Compound & Symmetry & Case & Functional & Copper interstitial migration energy along the most favorable pathway [eV] \\
\hline
TiV2O4 & No. 12 & ion: Cu, by: interstitial, directions: 1 & r2SCAN+U (on a learned potential's structures, which DFT didn't relax again where its forces were small, with any size correction from that potential's own relaxations) & 0.114 \\